According to DFT-r2SCAN, an O atom (bonded to 1 Ga and 3 Zn; 3.87 Å from the defect) at an O vacancy (charge 0; the missing O was bonded to 1 Ga and 3 Zn; nearest metals Ga at 1.5 Å, Zn at 1.6 Å, Zn at 2.7 Å, Zn at 2.8 Å and Zn at 3.1 Å) in amorphous ternary oxide containing gallium and zinc in a mole ratio of 1 to 5 (remark: not checked against measurements; a learned potential made the glass; with the core hole its sign may differ) has an initial-state O 1s binding-energy shift (relative to its element's mean in the defect-free film) of 0.92 eV and an initial-state O 1s binding-energy shift (relative to the same atom without the defect) of -0.05 eV.
According to DFT-r2SCAN, an O atom (bonded to 2 Ga and 1 Zn; 3.56 Å from the defect) at interstitial H (charge -1; as H on metal; nearest metals Ga at 1.6 Å, Ga at 2.7 Å, Zn at 2.8 Å, Zn at 3.0 Å and Ga at 3.0 Å) in amorphous Ga-Zn oxide (Ga:Zn = 2:1) (remark: not checked against measurements; a learned potential made the glass; usually not the lowest form at this charge; includes a lasting rearrangement of the glass; without the cell's charged background, about 0.2 eV higher per unit of positive charge; with the core hole its sign may differ) has an initial-state O 1s binding-energy shift (relative to its element's mean in the defect-free film) of -0.43 eV and an initial-state O 1s binding-energy shift (relative to the same atom without the defect) of -0.07 eV.
According to DFT-r2SCAN, an O atom (bonded to 1 Ga and 3 Zn; 2.71 Å from the defect) at an O vacancy with one H 3.4 Å away (charge -1; as H on metal; the missing O was bonded to 1 Ga and 3 Zn; the metals nearest to the vacant site are Zn at 1.5 Å, Ga at 1.6 Å, Zn at 2.8 Å, Zn at 3.3 Å and Zn at 3.4 Å) in amorphous 1:1:2 indium-gallium-zinc oxide (remark: not checked against measurements; a learned potential made the glass; metals trap two of the electrons, and in HSE06 such forms are almost never as stable as charge +1; without the cell's charged background, about 0.2 eV higher per unit of positive charge; with the core hole its sign may differ) has an initial-state O 1s binding-energy shift (relative to its element's mean in the defect-free film) of 0.21 eV and an initial-state O 1s binding-energy shift (relative to the same atom without the defect) of 0.00 eV.
According to DFT-r2SCAN, an O atom (bonded to 3 Ga; 2.55 Å from the defect) at an O vacancy (charge +2; the missing O was bonded to 4 Ga; nearest metals Ga at 2.1 Å, Ga at 2.1 Å, Ga at 2.3 Å, Ga at 2.4 Å and Ga at 3.1 Å) in Ga2O3 in the amorphous phase (remark: not checked against measurements; a learned potential made the glass; without the cell's charged background, about 0.2 eV higher per unit of positive charge; with the core hole its sign may differ) has an initial-state O 1s binding-energy shift (relative to its element's mean in the defect-free film) of 0.61 eV and an initial-state O 1s binding-energy shift (relative to the same atom without the defect) of 0.64 eV.
At the DFT-r2SCAN level, an O atom (bonded to 2 In, 1 Ga and 1 Zn; 2.95 Å from the defect) at an O vacancy holding two H (charge +2; as one H on metal and a hydroxyl; the missing O was bonded to 1 In, 1 Ga and 1 Zn; nearest metals Zn at 1.9 Å, Ga at 2.1 Å, In at 2.9 Å, Ga at 3.3 Å and Ga at 3.3 Å) in amorphous 1:2:1 indium-gallium-zinc oxide (remark: not checked against measurements; a learned potential made the glass; without the cell's charged background, about 0.2 eV higher per unit of positive charge; with the core hole its sign may differ) shows an initial-state O 1s binding-energy shift (relative to its element's mean in the defect-free film) of -0.20 eV and an initial-state O 1s binding-energy shift (relative to the same atom without the defect) of -0.08 eV.
According to DFT-r2SCAN, an O atom (bonded to 1 In and 3 Zn; 2.80 Å from the defect) at an O vacancy holding two H (charge 0; as two H on metals; the missing O was bonded to 1 Ga and 3 Zn; nearest metals Zn at 1.7 Å, Zn at 2.0 Å, Ga at 2.3 Å, Zn at 2.9 Å and Ga at 3.2 Å) in amorphous 1:3:2 indium-gallium-zinc oxide (remark: not checked against measurements; a learned potential made the glass; with the core hole its sign may differ) has an initial-state O 1s binding-energy shift (relative to its element's mean in the defect-free film) of -0.35 eV and an initial-state O 1s binding-energy shift (relative to the same atom without the defect) of -0.22 eV.
According to DFT-r2SCAN, an O atom (bonded to 1 In, 2 Ga and 1 Zn; 3.77 Å from the defect) at interstitial H (charge -1; as a hydroxyl; nearest metals Zn at 2.6 Å, In at 2.7 Å, Ga at 3.4 Å, Ga at 3.5 Å and Zn at 3.6 Å) in low-density amorphous InGaZnO4 (5.24 g/cm³) (remark: not checked against measurements; a learned potential made the glass; metals trap two of the electrons, and in HSE06 such forms are almost never as stable as charge +1; includes a lasting rearrangement of the glass; without the cell's charged background, about 0.2 eV higher per unit of positive charge; with the core hole its sign may differ) has an initial-state O 1s binding-energy shift (relative to its element's mean in the defect-free film) of 0.94 eV and an initial-state O 1s binding-energy shift (relative to the same atom without the defect) of 0.07 eV.
According to DFT-r2SCAN, an O atom (bonded to 1 In and 2 Ga; 3.55 Å from the defect) at interstitial H (charge +1; as a hydroxyl; nearest metals Ga at 2.4 Å, Ga at 2.5 Å, Ga at 3.2 Å, Ga at 3.2 Å and In at 3.5 Å) in amorphous 2:3:1 indium-gallium-zinc oxide (remark: not checked against measurements; a learned potential made the glass; includes a lasting rearrangement of the glass; without the cell's charged background, about 0.2 eV higher per unit of positive charge; with the core hole its sign may differ) has an initial-state O 1s binding-energy shift (relative to its element's mean in the defect-free film) of 0.46 eV and an initial-state O 1s binding-energy shift (relative to the same atom without the defect) of 0.12 eV.